First-principles data

magnesium at the Σ11 (332)[1-10] symmetric tilt boundary of body-centered cubic Mo, 0.93 nm² per solute atom | RPBE (remark: the same calculation in r2SCAN missed its lab check) | E$_{seg}$ at the most favorable segregation site, relative to a substitutional site in bulk Mo (negative if bound): -0.28 eV
manganese segregated at the Mo(001)∥TiN(001) coincidence interface, area per solute 0.79 nm², supercell with 8:9 surface cells, rotation angle 45°, in-plane strains in TiN of -0.7% and -0.7% | PBEsol (remark: not checked against measurements; an idealized interface, with no sites tried inside the TiN) | E$_{seg}$ at the most favorable segregation site, relative to a substitutional site in bulk Mo (negative if bound): -1.47 eV
Ti segregant at the coincidence interface between Mo(110) and β-Si$_{3}$N$_{4}$(0001), area per solute 1.05 nm², supercell with 15:2 surface cells, rotation angle 19.5°, in-plane strains in Si$_{3}$N$_{4}$ of 3.6% and 1.5% | r2SCAN (remark: not checked against measurements; an idealized interface, with no sites tried inside the Si3N4) | E$_{seg}$ at the most favorable segregation site, relative to a substitutional site in bulk Mo (negative if bound): -0.66 eV